First-principles data

- olivine-type Mg<sub>2</sub>GeS<sub>4</sub>, partner: Ag(001): r2SCAN+rVV10 work of adhesion to Ag(001) by r2SCAN+rVV10 0.75 J/m²